Task: estimate the DFT (PBEsol) result for Sc(Pt) (11-fold site) in diplatinum silicide in #157 (on 1 of 18 sublattice sites).
Answer: mean density of states in a window of roughly ±0.4 eV centred on E_F 0.217 states/eV per atom

Task: estimate the SCAN result for Al(Sn) in SnSi9 in #82 (on 1 of 4 sublattice sites) (remark: doubtful: it includes the strain energy of another functional's geometry).
Answer: substitutional energy 0.3 eV